Computed values

Crystal, Symmetry, Theory, Result
lanthanum lutetium oxide, "R3̄, No. 148", DFT (r2SCAN), NN Lu–O separation 2.21 Å; NN La–O separation 2.36 Å
intermetallic Mn₃NiPd₁₂, "P4/mmm, No. 123", DFT (r2SCAN), NN Ni–Pd separation 2.70 Å; NN Pd–Pd separation 2.70 Å; NN Mn–Pd separation 2.74 Å
sodium uranium plutonium nitride (Na₃U₂PuN₆), "C2/m, No. 12", DFT (r2SCAN), NN U–N separation 2.17 Å; NN Pu–N separation 2.33 Å; NN Na–N separation 2.59 Å
AgTi3Te6, R-3, r2SCAN+rVV10, NN Ti–Te separation 2.76 Å; NN Ag–Te separation 2.91 Å
potassium silver sulfide (KAgS₂), "C2/c, No. 15", r2SCAN+rVV10, NN S–S separation 2.13 Å; NN Ag–S separation 2.37 Å; NN K–S separation 3.13 Å
iron aluminum germanide (FeAlGe), "I4mm, No. 107", DFT (r2SCAN), NN Al–Ge separation 2.50 Å; NN Fe–Ge separation 2.54 Å
lanthanum gallium fluoride (LaGaF₆), "R3̄m, No. 166", DFT (r2SCAN), NN Ga–F separation 1.88 Å; NN La–F separation 2.58 Å
cesium erbium neptunium selenide (Cs₂Er₂NpSe₆), "C2/m, No. 12", r2SCAN+rVV10, NN Np–Se separation 2.83 Å; NN Er–Se separation 2.84 Å; NN Cs–Se separation 3.58 Å
Ba2Pd3As5, Ibam, DFT (r2SCAN), NN Pd–As separation 2.61 Å; NN Ba–As separation 3.21 Å
intermetallic La₃YAu₄, "P4/mmm, No. 123", DFT (r2SCAN), NN Y–Au separation 3.09 Å; NN La–Au separation 3.24 Å
C₁₅H₁₃ClN₂O₃, "P1̄, No. 2", r2SCAN+rVV10, NN H–O separation 0.98 Å; NN H–N separation 1.04 Å; NN C–H separation 1.08 Å; NN C–O separation 1.22 Å; NN C–N separation 1.32 Å; NN C–C separation 1.37 Å
rhodium iridium phosphide (RhIrP₆), "C2/m, No. 12", DFT (r2SCAN), NN P–P separation 2.24 Å; NN Ir–P separation 2.35 Å; NN Rh–P separation 2.35 Å
Ra2CuBr6, P21/c, r2SCAN+U+rVV10, NN Cu–Br separation 2.44 Å; NN Ra–Br separation 3.34 Å
Y4AuC2, Cmcm, DFT (r2SCAN), NN Y–C separation 2.47 Å; NN Y–Au separation 2.91 Å
intermetallic Sr₂Ni₃Zn₂, "C2/m, No. 12", DFT (r2SCAN), NN Ni–Ni separation 2.27 Å; NN Ni–Zn separation 2.44 Å; NN Sr–Zn separation 3.10 Å
intermetallic La₈AgGa₂, "C2/m, No. 12", DFT (r2SCAN), NN La–Ag separation 3.12 Å; NN La–Ga separation 3.18 Å
rubidium potassium gold arsenide (RbKAuAs), "Ama2, No. 40", r2SCAN+rVV10, NN Au–As separation 2.50 Å; NN K–As separation 3.39 Å; NN Rb–As separation 3.44 Å
intermetallic MoIn₄, "Im3̄m, No. 229", DFT (r2SCAN), NN Mo–In separation 2.75 Å
Sn4GeSe6, Cc, r2SCAN+rVV10, NN Ge–Se separation 2.31 Å; NN Sn–Se separation 2.67 Å
cesium silver lanthanum bromide (CsAg₂LaBr₆), "C2/m, No. 12", r2SCAN+rVV10, NN Ag–Br separation 2.60 Å; NN La–Br separation 2.95 Å; NN Cs–Br separation 3.56 Å
tantalum diboride, "I4₁/amd, No. 141", DFT (r2SCAN), NN B–B separation 1.79 Å; NN Ta–B separation 2.40 Å
La6N3S4Br, Pnma, DFT (r2SCAN), NN La–N separation 2.20 Å; NN La–S separation 2.84 Å; NN La–Br separation 3.18 Å
C₁₄H₁₃NO₇, "P2₁, No. 4", r2SCAN+rVV10, NN C–H separation 1.08 Å; NN C–O separation 1.21 Å; NN O–N separation 1.23 Å; NN C–C separation 1.35 Å
Li₂Ti₂P₃O₁₂, "Pbcn, No. 60", r2SCAN+U, NN P–O separation 1.52 Å; NN Li–O separation 1.91 Å; NN Ti–O separation 1.92 Å
YGeF7, P21, DFT (r2SCAN), NN Ge–F separation 1.79 Å; NN Y–F separation 2.15 Å
manganese cobalt phosphide (Mn₃CoP₂), "Pmc2₁, No. 26", DFT (r2SCAN), NN Co–P separation 2.18 Å; NN Mn–P separation 2.22 Å
LaGd3O4Br4, Amm2, r2SCAN+rVV10, NN Gd–O separation 2.25 Å; NN La–O separation 2.35 Å; NN Gd–Br separation 3.17 Å
intermetallic Au₈Zn₂Al, "C2/m, No. 12", DFT (r2SCAN), NN Au–Al separation 2.61 Å; NN Au–Zn separation 2.64 Å
sodium yttrium tin sulfide (Na₂Y₂SnS₆), "C2/m, No. 12", DFT (r2SCAN), NN Sn–S separation 2.55 Å; NN Y–S separation 2.73 Å; NN Na–S separation 2.86 Å
Bi₃LaO₄I₄, "Amm2, No. 38", r2SCAN+rVV10, NN Bi–O separation 2.27 Å; NN La–O separation 2.39 Å; NN La–I separation 3.37 Å; NN Bi–I separation 3.38 Å
intermetallic Y₃CuSn₂, "Pnma, No. 62", DFT (r2SCAN), NN Cu–Sn separation 2.66 Å; NN Y–Cu separation 2.90 Å; NN Y–Sn separation 3.12 Å
MnBO3, R-3, r2SCAN+U, NN B–O separation 1.38 Å; NN Mn–O separation 1.93 Å